Within r²SCAN, the Mg$_2$Si$_5$N$_8$ (001) surface [Cc] (Si termination above N, from the bulk band edges) is found to have an ionisation energy of 5.90 eV.
As migration by the interstitial mechanism in GaN (wurtzite, charge -1) was studied in HSE (remark: In r2SCAN a form with the displaced host atom further from the guest, or the host further rearranged, lies up to 0.3 eV below the lowest compact form; In earlier runs, with structures that HSE06 relaxed itself, its barrier was 1.95 eV, so r2SCAN's may not suit this or the later methods; this method missed its lab check), where its (0 0 1) in-plane migration barrier equals 1.85 eV.
the Co$_3$Ga$_2$Ge (110) surface [Cmmm] (Co termination above Ga, Co and Ge) was studied in r²SCAN, where its work function Φ equals 4.42 eV.
Within HSE, the Dy$_4$B$_4$O$_{11}$F$_2$ (001) surface [C2/c] (B termination above O and O, from the bulk band edges) (remark: 4f levels left out) is found to have a CBM depth below vacuum of 0.63 eV.
The (210) surface of Ba4TiAs4 [P-43n] (ending in BaAs (out of Ba5As) over 3 Ba (out of Ba5As), BaAs, BaAs5, Ti, Ba5As (out of Ba5As2) and Ba2As5, from the bulk band edges) was studied in r2SCAN+rVV10, where its ionisation energy equals 3.27 eV.
Within r²SCAN, a random alloy of Co0.75Fe0.25B [Pnma] is found to have an average volume per atom of 7.7 Å3/atom.
The (110) surface of Ba(OH)2·H2O [Pmc21] (ending in H (out of OH) over O (out of OH), OH and BaH) was studied in r2SCAN+rVV10, where its specific surface energy equals 0.63 J/m2.
The $\mathrm{Na_{Zn}}$-$\mathrm{Na_{Zn}}$ complex in zinc-blende ZnS was studied in r²SCAN, where its binding energy E$_b$ for $\mathrm{Na_{Zn}}^{-}$ + $\mathrm{Na_{Zn}}^{-}$ ⇌ ($\mathrm{Na_{Zn}}$-$\mathrm{Na_{Zn}}$)$^{2-}$ (positive if bound) equals -0.49 eV.
Within HSE, the $\mathrm{P_{Si}}$-$\mathrm{H_{i}}$ complex in diamond cubic Si (remark: shallow levels aren't counted) is found to have a maximum stable charge of 2 e and a lower limit of the stable charge-state range of 0 e.
the Rh$_5$Al$_6$ (001) surface [Immm] (Rh termination above RhAl$_2$) was studied in r²SCAN, where its scalar surface stress ½ Tr f (positive if tensile) equals 2.9 N/m.
Within r2SCAN+rVV10, RbReH2Cl8 [P-1] is found to have a magnetic moment per atom of 0.17 μ_B/atom.
The (001) surface of PdPt2 [I4/mmm] (ending in Pd over Pt and, on the other side, ending in Pt over Pt) was studied in r²SCAN, where its γ$_{avg}$ equals 1.95 J/m2 and its half the trace of the mean surface stress tensor (tensile positive) equals 2.7 N/m.
Within r²SCAN, the Ruddlesden–Popper Sr$_4$V$_3$O$_{10}$ (101) surface (O termination above VO, O, VO, O and Sr) is found to have a work function Φ of 4.07 eV.
Within r2SCAN with HSE06 band edges, As on O's site in wurtzite ZnO [P63mc] (in the growth that favours it most) (remark: further charges may be stable) is found to have a defect formation enthalpy with the Fermi energy at midgap of 2.67 eV.
The $\mathrm{Al_{Hf}}$-$\mathrm{F_{O}}$ complex in ferroelectric orthorhombic HfO$_2$ was studied in HSE (remark: the host may rearrange around Al_Hf–F_O(+2); the host may rearrange around Al_Hf(+1)), where its binding energy E$_b$ for $\mathrm{Al_{Hf}}^{+}$ + $\mathrm{F_{O}}^{+}$ ⇌ ($\mathrm{Al_{Hf}}$-$\mathrm{F_{O}}$)$^{2+}$ (positive if bound) equals 0.11 eV.
SnSbTe$_3$ [P2$_1$/m] was studied in r2SCAN+rVV10, where its calculated bandgap in the monolayer limit equals 0.00 eV.
A random alloy of NiW0.375Mo0.625O4 [P2/c] was studied in r2SCAN+U, where its site-averaged size of the atomic-sphere spin moment on nickel equals 1.69 μ_B.
The $\mathrm{V_{Y}}^{0}$ defect in YTaN$_2$ [Pnma] (μ_Y at the Y-rich limit) was studied in r²SCAN, where its unrelaxed E$_{form}$ equals 5.28 eV and its change in net magnetic moment equals 0.0 μ_B.
The (100) surface of C15 CaPt2 [Fd-3m] (ending in half a plane of Pt over Ca) was studied in r²SCAN, where its specific surface energy equals 1.43 J/m2.
the V$_2$Fe$_3$Ge$_2$ (01$\bar{1}$2) surface [R3m] (a half-occupied layer of Fe termination above 2 Ge, from the bulk band edges) was studied in r²SCAN, where its CBM depth below vacuum equals 4.48 eV.
the Li$_2$CuO$_2$ (20$\bar{1}$) surface [C2/m] (Li termination above O) was studied in r²SCAN, where its shift of the outer Li atoms toward the vacuum, relative to the slab midplane equals -0.16 Å.
Within r2SCAN with HSE06 band edges, Li on Ca's site in SrCa3Ge2 [Pmc21] (site 2b at 0.5 0.18 0.67, in the growth that favours it most) is found to have a defect formation energy at the valence band maximum (q = 0) of 0.58 eV and a defect formation energy at the valence band maximum (q = -1) of 0.59 eV.
the ordered Hg$_{0.75}$Zn$_{0.25}$S (100) surface [P$\bar{4}$3m] (a half-occupied layer of Hg termination above 2 S) was studied in r2SCAN+rVV10, where its shift of the outer Hg atoms toward the vacuum, relative to the slab midplane equals -1.19 Å.
Cl vacancy in Sm(SeO3)Cl [Pnma] (in equilibrium with the phases into which the crystal would decompose) was studied in r2SCAN with HSE06 band edges (remark: further charges may be stable), where its defect formation enthalpy with the Fermi energy at midgap equals 1.88 eV.
Within r2SCAN+rVV10 with HSE06 band edges, the $\mathrm{V_{Te}}$ defect in ordered ZnTe$_{0.25}$Se$_{0.75}$ [R3m] is found to have an emission FWHM at room temperature for hole capture in charge state -2 of 0.32 eV.
Within r2SCAN with HSE06 band edges, the $\mathrm{F_{S}}$ defect in ordered Mg$_{0.5}$Zn$_{0.5}$Se$_{0.5}$S$_{0.5}$ [P3m1] (at the chemical potential limit most favorable to the defect) is found to have a defect formation energy at the valence band maximum (q = +1) of -0.40 eV and a defect formation energy at the valence band maximum (q = -1) of 4.62 eV.
Within r2SCAN with HSE06 band edges, the $\mathrm{O_{i}}$ defect in monoclinic Sc$_2$O$_3$ is found to have a zero-phonon line for hole capture in charge state -1 of 2.73 eV and a relaxation energy E$_{rel}$ (hole capture, initial charge -1) of 2.43 eV.
Within r²SCAN, the ordered LaMg$_{0.5}$Zn$_{1.5}$Pt (100) surface [Cm] (a half-occupied layer of La termination above MgZn and, on the other side, a half-occupied layer of La termination above La and 2 Zn) is found to have a γ$_{avg}$ of 1.07 J/m2 and a half the trace of the mean surface stress tensor (tensile positive) of 1.1 N/m.
The $\mathrm{Si_{V}}$ defect in YVO$_4$ [Cmcm] was studied in HSE, where its acceptor level (0/−) above E$_v$ equals 1.02 eV and its acceptor level (0/−) below E$_c$ equals 3.86 eV.
The (20-1) surface of Ca2O(SO4) [C2/m] (ending in 2 O over S, from the bulk band edges) was studied in r²SCAN, where its ionisation energy equals 4.82 eV.
Within r²SCAN, the CaYCuSe$_3$ (010) surface [Cmcm] (Ca termination above 2 Se, from the bulk band edges) is found to have a CBM depth below vacuum of 2.31 eV.
Within r²SCAN, the PrCuSn$_2$ (001) surface [Cmcm] (PrCuSn$_2$ termination above PrCuSn$_2$) is found to have a specific surface energy of 0.66 J/m2.